DFT results

| formula | symmetry | theory | Debye temperature from elastic constants [K] |
|---|---|---|---|
| HfIn2Tl | I-4m2 | GGA-PBEsol | 223.7 |